Computed values

We ran r²SCAN+rVV10 on C10H8Br2Cl2CuN2 (space group P21/c) and found that its C 2p orbital occupancy per atom is 2.8, its normalized first moment of the occupied C 2p projected density of states about the VBM is -5.76 eV, its Br 4p orbital occupancy per atom is 5.6, its normalized first moment of the occupied Br 4p projected density of states about the VBM is -1.45 eV, its Cl 3p orbital occupancy per atom is 5.0 and its normalized first moment of the occupied Cl 3p projected density of states about the VBM is -3.75 eV. When Sc6Rh5 (space group Immm, #71) is calculated with r2SCAN meta-GGA, the Sc 3d orbital occupancy per atom is 1.8, the scandium 3d band centre (filled states only, Fermi level at zero) is -2.29 eV, the Rh 4d orbital occupancy per atom is 8.4 and the rhodium 4d band centre (filled states only, Fermi level at zero) is -2.79 eV.